DFT results

| crystal | symmetry | functional | remark | result |
|---|---|---|---|---|
| triclinic LiFeCl6 | P-1, no. 2 | r2SCAN | - | hole effective mass m_h* harmonically averaged over directions 1.512 m0; isotropic shear modulus μ (Hill approximation) 10.45 GPa; aggregate Young's modulus Y (VRH) 26.82 GPa; highest Γ-point phonon frequency of the simulation cell 342.1 1/cm; maximum atom-resolved spin moment 2.693 μB; ν_H 0.283 |
| rhombohedral MgCdSn2O6 | R3, no. 146 | LDA | - | hole effective mass m_h* harmonically averaged over directions 1.931 m0 |
| rhombohedral Na6B2AsP3 | R3, no. 146 | r2SCAN | - | hole effective mass m_h* harmonically averaged over directions 0.759 m0 |
| cubic Mg2GeS4 | Fd-3m, no. 227 | rSCAN | - | hole effective mass m_h* harmonically averaged over directions 0.405 m0 |
| monoclinic Hf2ZrS2Se4 | C2/m, no. 12 | mBJ | - | hole effective mass m_h* harmonically averaged over directions 0.750 m0 |
| tetragonal CsRbAu2H6 | I-4m2, no. 119 | BLYP | - | hole effective mass m_h* harmonically averaged over directions 0.695 m0; ΔE_mix vs. I4/mmm CsAuH3 and I4/mmm RbAuH3 3.555 meV atom⁻¹ |
| monoclinic Sn5SiN8 | Pm, no. 6 | PBEsol | doubtful | hole effective mass m_h* harmonically averaged over directions 1.616 m0 |
| tetragonal sodium bismuth fluoride | P4/mmm, no. 123 | PBEsol | doubtful | hole effective mass m_h* harmonically averaged over directions 2.332 m0 |
| tetragonal Th4N4I3Br | I4mm, no. 107 | vdW-DF-cx | doubtful | hole effective mass m_h* harmonically averaged over directions 1.027 m0 |
| Sr2TeI2 | P-3m1 | r2SCAN+D3(BJ) | - | hole effective mass m_h* harmonically averaged over directions 0.700 m0 |
| monoclinic Bi2InTe4Cl | C2/m, no. 12 | r2SCAN | doubtful | hole effective mass m_h* harmonically averaged over directions 0.405 m0 |
| trigonal NaKPdC2 | P3m1, no. 156 | PBEsol | doubtful | hole effective mass m_h* harmonically averaged over directions 0.746 m0 |
| cubic Cs2CaMgF6 | Fm-3m, no. 225 | PBEsol | doubtful | hole effective mass m_h* harmonically averaged over directions 1.810 m0 |
| Mg2AlNbO6 | I4/m | HSE06 | doubtful | hole effective mass m_h* harmonically averaged over directions 0.970 m0 |
| tetragonal RbKMgO2 | I4mm, no. 107 | r2SCAN | doubtful | hole effective mass m_h* harmonically averaged over directions 2.020 m0 |
| triclinic CsScGeBr3Cl3 | P1, no. 1 | PBEsol | doubtful | hole effective mass m_h* harmonically averaged over directions 5.543 m0 |